Simulation summary

With PBEsol on rescaled r²SCAN geometries, we obtain for a free-standing 1.08 nm thick (100) film of PtAl2 (Fm-3m) (7 atomic layers, both faces Al-terminated, 300 K, current along [001]) (remark: not checked against measurements) a ballistic conductance per unit width G/W of 10.5 G₀/nm, a Sharvin conductance per unit cross section GSh/A of 0.753 ×10¹⁵ S/m², a per-area ballistic conductance ratio (G/A)/(G/A)_bulk of 0.817 and a conductivity relative to bulk at the same constant relaxation time of 0.656.
Calculations on a free-standing 5.08 nm thick (100) film of TiN (Fm-3m) (24 atomic layers, 300 K, current along [011]) with PBEsol on rescaled r²SCAN geometries (remark: not checked against measurements) yield a conductance per unit width in the ballistic limit (Fermi energy shifted by -0.2 eV) of 74.1 G₀/nm, a conductance per unit width in the ballistic limit (Fermi energy shifted by -0.1 eV) of 77.3 G₀/nm, a conductance per unit width in the ballistic limit (Fermi energy shifted by +0.1 eV) of 82.4 G₀/nm and a conductance per unit width in the ballistic limit (Fermi energy shifted by +0.2 eV) of 85.9 G₀/nm.
With RPBE on rescaled r²SCAN geometries, we obtain for a free-standing 0.62 nm thick (110) film of CoSi (P213) (12 atomic layers, both faces Si-terminated and cut 0.58 Å above the next Co/Si layer, with 3.7 O atoms/nm² adsorbed in an ordered layer on the top face, 300 K, current along [1-10]) (remark: not checked against measurements; functionals differ widely on its moments) a conductance per unit width in the ballistic limit (Fermi energy shifted by -0.2 eV) of 1.57 G₀/nm, a conductance per unit width in the ballistic limit (Fermi energy shifted by -0.1 eV) of 2.38 G₀/nm, a conductance per unit width in the ballistic limit (Fermi energy shifted by +0.1 eV) of 2.76 G₀/nm and a conductance per unit width in the ballistic limit (Fermi energy shifted by +0.2 eV) of 2.98 G₀/nm.
Calculations on a free-standing 0.2 nm thick (11-20) film of Ni2Al3 (P-3m1) (1 atomic layer, 300 K, current along [1-100]) with PBEsol on rescaled r²SCAN geometries (remark: not checked against measurements) yield a ballistic conductance per unit width G/W of 3.13 G₀/nm, a Sharvin conductance per unit cross section GSh/A of 1.21 ×10¹⁵ S/m², a per-area ballistic conductance ratio (G/A)/(G/A)_bulk of 2.00 and a conductivity relative to bulk at the same constant relaxation time of 1.36.
With RPBE on rescaled PBEsol geometries, we obtain for a substrate-free layer, 0.79 nm thick, parallel to the (0001) plane of Co (P63/mmc) (4 layers of atoms, upper face decorated with ordered oxygen adatoms (9.6 nm⁻²), J ∥ [11-20], T = 300 K) (remark: not checked against measurements) a conductance per unit width in the ballistic limit (Fermi energy shifted by -0.2 eV) of 8.76 G₀/nm, a conductance per unit width in the ballistic limit (Fermi energy shifted by -0.1 eV) of 8.48 G₀/nm, a conductance per unit width in the ballistic limit (Fermi energy shifted by +0.1 eV) of 8.83 G₀/nm and a conductance per unit width in the ballistic limit (Fermi energy shifted by +0.2 eV) of 8.79 G₀/nm.
With RPBE on rescaled r²SCAN geometries, we obtain for a substrate-free layer, 1.12 nm thick, parallel to the (110) plane of W (Im-3m) (5 layers of atoms, upper face decorated with ordered oxygen adatoms (7 nm⁻²), J ∥ [1-1-1], T = 300 K) (remark: not checked against measurements) a ballistic conductance per unit width G/W of 12.0 G₀/nm, a Sharvin conductance per unit cross section GSh/A of 0.825 ×10¹⁵ S/m², a per-area ballistic conductance ratio (G/A)/(G/A)_bulk of 0.957, a conductivity relative to bulk at the same constant relaxation time of 0.617 and a ballistic conductance relative to the clean film along the same crystal direction of 0.716.
With DFT-r2SCAN, we obtain for a substrate-free layer, 0.44 nm thick, parallel to the (101) plane of Al3Zr (I4/mmm) (D0_23 structure, 9-layer slab, both surfaces Al-terminated, cut plane 0.49 Å above the next Al layer, T = 300 K, current along [1-1-1]) (remark: not checked against measurements; the relaxation wasn't fully converged; magnetic here, unlike the bulk, perhaps spuriously; functionals differ widely on its moments) a ballistic conductance per unit width G/W of 2.87 G₀/nm, a Sharvin conductance per unit cross section GSh/A of 0.507 ×10¹⁵ S/m², a per-area ballistic conductance ratio (G/A)/(G/A)_bulk of 1.62, a conductivity relative to bulk at the same constant relaxation time of 1.01 and a majority-spin ballistic conductance fraction G_maj/(G_maj + G_min) of 45 %.
Calculations on a substrate-free layer, 0.67 nm thick, parallel to the (101) plane of Os2Al3 (I4/mmm) (11-layer slab, Al-terminated on both sides, outermost Al–Al interlayer spacing 0.59 Å before relaxation, transport along [1-1-1] at 300 K) with RPBE on rescaled r²SCAN geometries (remark: not checked against measurements) yield a ballistic conductance per unit width G/W of 3.80 G₀/nm, a Sharvin conductance per unit cross section GSh/A of 0.436 ×10¹⁵ S/m², a per-area ballistic conductance ratio (G/A)/(G/A)_bulk of 1.46 and a conductivity relative to bulk at the same constant relaxation time of 1.37.
With DFT-r2SCAN, we obtain for a substrate-free layer, 1.12 nm thick, parallel to the (101) plane of CuAl2 (I4/mcm) (18 atomic planes, both sides ending in Al 0.34 Å above the adjacent Cu plane as cut, ordered Cl overlayer adsorbed on the upper side at 4.3 atoms nm⁻², current in the [1-1-1] direction at 300 K) (remark: not checked against measurements) a conductance per unit width in the ballistic limit (Fermi energy shifted by -0.2 eV) of 7.93 G₀/nm, a conductance per unit width in the ballistic limit (Fermi energy shifted by -0.1 eV) of 6.99 G₀/nm, a conductance per unit width in the ballistic limit (Fermi energy shifted by +0.1 eV) of 6.36 G₀/nm and a conductance per unit width in the ballistic limit (Fermi energy shifted by +0.2 eV) of 6.22 G₀/nm.
Calculations on a substrate-free layer, 1.75 nm thick, parallel to the (110) plane of HfN (Fm-3m) (conduction along [001] at 300 K, 11 atomic planes thick) with PBEsol on rescaled r²SCAN geometries (remark: not checked against measurements) yield a conductance per unit width in the ballistic limit (Fermi energy shifted by -0.2 eV) of 18.2 G₀/nm, a conductance per unit width in the ballistic limit (Fermi energy shifted by -0.1 eV) of 19.4 G₀/nm, a conductance per unit width in the ballistic limit (Fermi energy shifted by +0.1 eV) of 19.9 G₀/nm and a conductance per unit width in the ballistic limit (Fermi energy shifted by +0.2 eV) of 20.1 G₀/nm.
Calculations on a substrate-free layer, 1.24 nm thick, parallel to the (111) plane of TiSi2 (Fddd) (axes labelled so that a is shortest and c longest, 20-layer slab, both surfaces Si-terminated, cut plane 0.28 Å above the next Si layer, 4.4 N atoms/nm² in an ordered overlayer on the upper surface, T = 300 K, transport along [1-10]) with RPBE on rescaled r²SCAN geometries (remark: not checked against measurements) yield a ballistic conductance per unit width G/W of 6.15 G₀/nm, a Sharvin conductance per unit cross section GSh/A of 0.381 ×10¹⁵ S/m², a per-area ballistic conductance ratio (G/A)/(G/A)_bulk of 0.621 and a conductivity relative to bulk at the same constant relaxation time of 0.311.
Calculations on a substrate-free layer, 0.65 nm thick, parallel to the (11-20) plane of MoP (P-6m2) (4 layers of atoms, upper face decorated with ordered oxygen adatoms (5.6 nm⁻²), J ∥ [0001], T = 300 K) with PBEsol on rescaled r²SCAN geometries (remark: not checked against measurements; a lower magnetic state may have been missed; functionals differ widely on its moments) yield a ballistic conductance per unit width G/W of 4.08 G₀/nm, a Sharvin conductance per unit cross section GSh/A of 0.492 ×10¹⁵ S/m², a per-area ballistic conductance ratio (G/A)/(G/A)_bulk of 0.648, a conductivity relative to bulk at the same constant relaxation time of 0.350 and a ballistic conductance relative to the clean film along the same crystal direction of 0.724.
With PBEsol on rescaled r²SCAN geometries, we obtain for a substrate-free layer, 0.5 nm thick, parallel to the (100) plane of AuAl2 (Fm-3m) (3 atomic layers, Al-terminated on both sides, T = 300 K, transport along [001]) (remark: not checked against measurements) a conductance per unit width in the ballistic limit (Fermi energy shifted by -0.2 eV) of 5.63 G₀/nm, a conductance per unit width in the ballistic limit (Fermi energy shifted by -0.1 eV) of 6.18 G₀/nm, a conductance per unit width in the ballistic limit (Fermi energy shifted by +0.1 eV) of 7.17 G₀/nm and a conductance per unit width in the ballistic limit (Fermi energy shifted by +0.2 eV) of 6.99 G₀/nm.
Calculations on a free-standing 1.11 nm thick (001) film of NiSi (Pnma) (16 atomic layers, both faces Si-terminated and cut 0.59 Å above the next Ni layer, with 5.9 H atoms/nm² adsorbed in an ordered layer on the top face, 300 K, current along [010]) with DFT-r2SCAN (remark: not checked against measurements) yield a ballistic conductance per unit width G/W of 7.75 G₀/nm, a Sharvin conductance per unit cross section GSh/A of 0.539 ×10¹⁵ S/m², a per-area ballistic conductance ratio (G/A)/(G/A)_bulk of 0.951, a conductivity relative to bulk at the same constant relaxation time of 0.742 and a ballistic conductance relative to the clean film along the same crystal direction of 1.01.
With PBEsol on rescaled r²SCAN geometries, we obtain for a substrate-free layer, 1.09 nm thick, parallel to the (111) plane of Al2Sc (Fd-3m) (9-atomic-layer slab, both surfaces Al-terminated, unrelaxed spacing of 1.64 Å to the subsurface Sc layer, T = 300 K, transport along [1-21]) (remark: not checked against measurements) a ballistic conductance per unit width G/W of 7.50 G₀/nm, a Sharvin conductance per unit cross section GSh/A of 0.535 ×10¹⁵ S/m², a per-area ballistic conductance ratio (G/A)/(G/A)_bulk of 0.978 and a conductivity relative to bulk at the same constant relaxation time of 0.952.
Calculations on a substrate-free layer, 0.84 nm thick, parallel to the (110) plane of ZrSi2 (Cmcm) (14-layer slab, Si-terminated on both sides, outermost Si–Si interlayer spacing 0.37 Å before relaxation, transport along [1-10] at 300 K) with RPBE on rescaled r²SCAN geometries (remark: not checked against measurements) yield a ballistic conductance per unit width G/W of 2.66 G₀/nm, a Sharvin conductance per unit cross section GSh/A of 0.245 ×10¹⁵ S/m², a per-area ballistic conductance ratio (G/A)/(G/A)_bulk of 1.06 and a conductivity relative to bulk at the same constant relaxation time of 0.567.
Calculations on a substrate-free layer, 0.18 nm thick, parallel to the (100) plane of Mo3Si (Pm-3n) (1-layer slab, Mo/Si termination on both surfaces, 300 K, transport along the higher-conductance in-plane ⟨100⟩ direction) with PBEsol on rescaled r²SCAN geometries (remark: not checked against measurements; partly reconstructed from the ideal cut; functionals differ widely on its moments; very sensitive to the Fermi level) yield a conductance per unit width in the ballistic limit (Fermi energy shifted by -0.2 eV) of 3.37 G₀/nm, a conductance per unit width in the ballistic limit (Fermi energy shifted by -0.1 eV) of 2.07 G₀/nm, a conductance per unit width in the ballistic limit (Fermi energy shifted by +0.1 eV) of 1.91 G₀/nm and a conductance per unit width in the ballistic limit (Fermi energy shifted by +0.2 eV) of 3.60 G₀/nm.
Calculations on a substrate-free layer, 3.04 nm thick, parallel to the (111) plane of ZrN (Fm-3m) (23 atomic layers, Zr-terminated on both sides, T = 300 K, transport along [1-21]) with PBEsol + non-self-consistent spin-orbit coupling on rescaled r²SCAN geometries (remark: not checked against measurements; functionals differ widely on its moments; run without spin, though it may be magnetic) yield a ballistic conductance per unit width G/W of 28.0 G₀/nm, a Sharvin conductance per unit cross section GSh/A of 0.718 ×10¹⁵ S/m², a per-area ballistic conductance ratio (G/A)/(G/A)_bulk of 0.626 and a conductivity relative to bulk at the same constant relaxation time of 0.358.
With RPBE on rescaled r²SCAN geometries, we obtain for a substrate-free layer, 1.25 nm thick, parallel to the (0001) plane of Pd2Si (P-62m) ([11-20] transport at 300 K, slab of 7 atomic layers, each face cut at a mixed Pd–Si layer 1.75 Å above the next such layer) (remark: not checked against measurements) a conductance per unit width in the ballistic limit (Fermi energy shifted by -0.2 eV) of 5.31 G₀/nm, a conductance per unit width in the ballistic limit (Fermi energy shifted by -0.1 eV) of 4.31 G₀/nm, a conductance per unit width in the ballistic limit (Fermi energy shifted by +0.1 eV) of 4.43 G₀/nm and a conductance per unit width in the ballistic limit (Fermi energy shifted by +0.2 eV) of 5.24 G₀/nm.
Calculations on a free-standing 1.19 nm thick (111) film of Ag (Fm-3m) (5 atomic layers, with 6.9 N atoms/nm² adsorbed in an ordered layer on the top face, 300 K, current along [1-21]) with DFT-r2SCAN (remark: not checked against measurements; magnetic here, unlike the bulk, perhaps spuriously; functionals differ widely on its moments; the adsorbed layer is unstable against desorbing as molecules) yield a ballistic conductance per unit width G/W of 9.31 G₀/nm, a Sharvin conductance per unit cross section GSh/A of 0.609 ×10¹⁵ S/m², a per-area ballistic conductance ratio (G/A)/(G/A)_bulk of 0.701, a conductivity relative to bulk at the same constant relaxation time of 0.452, a majority-spin ballistic conductance fraction G_maj/(G_maj + G_min) of 47 % and a ballistic conductance relative to the clean film along the same crystal direction of 0.699.
Calculations on a substrate-free layer, 1.09 nm thick, parallel to the (112) plane of NbP (I41md) ([1-10] transport at 300 K, asymmetrically terminated film of 10 atomic planes, Nb-terminated top side decorated with ordered N adatoms at an areal density of 3.4 nm⁻²) with PBEsol + non-self-consistent spin-orbit coupling on rescaled r²SCAN geometries (remark: not checked against measurements; functionals differ widely on its moments) yield a ballistic conductance per unit width G/W of 2.12 G₀/nm, a Sharvin conductance per unit cross section GSh/A of 0.152 ×10¹⁵ S/m², a per-area ballistic conductance ratio (G/A)/(G/A)_bulk of 2.35, a conductivity relative to bulk at the same constant relaxation time of 0.760 and a ballistic conductance relative to the clean film along the same crystal direction of 0.576.
Calculations on a substrate-free layer, 0.75 nm thick, parallel to the (100) plane of OsAl (Pm-3m) (5 atomic layers, Al-terminated on both sides, T = 300 K, transport along [011]) with RPBE on rescaled r²SCAN geometries (remark: not checked against measurements) yield a ballistic conductance per unit width G/W of 5.40 G₀/nm, a Sharvin conductance per unit cross section GSh/A of 0.552 ×10¹⁵ S/m², a per-area ballistic conductance ratio (G/A)/(G/A)_bulk of 0.414 and a conductivity relative to bulk at the same constant relaxation time of 0.412.
Calculations on a substrate-free layer, 1.21 nm thick, parallel to the (010) plane of PdSi (Pnma) (conduction along [100] at 300 K, 7 atomic planes thick) with PBEsol + non-self-consistent spin-orbit coupling on rescaled r²SCAN geometries (remark: not checked against measurements) yield a ballistic conductance per unit width G/W of 8.73 G₀/nm, a Sharvin conductance per unit cross section GSh/A of 0.563 ×10¹⁵ S/m², a per-area ballistic conductance ratio (G/A)/(G/A)_bulk of 0.937 and a conductivity relative to bulk at the same constant relaxation time of 0.612.
With PBEsol on rescaled r²SCAN geometries, we obtain for a substrate-free layer, 2.91 nm thick, parallel to the (110) plane of OsSi (Pm-3m) (conduction along [1-10] at 300 K, 14 atomic planes thick) (remark: not checked against measurements) a conductance per unit width in the ballistic limit (Fermi energy shifted by -0.2 eV) of 19.0 G₀/nm, a conductance per unit width in the ballistic limit (Fermi energy shifted by -0.1 eV) of 17.7 G₀/nm, a conductance per unit width in the ballistic limit (Fermi energy shifted by +0.1 eV) of 14.1 G₀/nm and a conductance per unit width in the ballistic limit (Fermi energy shifted by +0.2 eV) of 13.9 G₀/nm.